Calculations on GaF3 (space group R-3c) with PBE0 yield a formation enthalpy of -2.79 eV per atom. As measured, it has a formation enthalpy of -1163 kJ/mol (hexagonal).
With r2SCAN+U with independent particles and HSE06's gap, at 589 nm, we obtain for MgFe2O4 (magnesium ferrite) (space group Imma) (on the r2SCAN+U structure) a n of 2.20 and a linear birefringence of 0.0558. In the lab, MgFe2O4 (spinel, Fd-3m) shows a refractive index of 2.35 (at 589 nm).